DFT results

Se1 Ta2 Te3 (No. 187) | HSE | max. abs. magnetic moment per Ta atom (within atomic spheres): 0.53 μB
Sb2OF8 (C2/m) | r2SCAN+rVV10 shifted to the HSE06 gap | RI (λ = 589 nm, ⊥ ab plane): 1.49 | refractive index nb at 589 nm: 1.49 | index of refraction along a at a wavelength of 589 nm: 1.51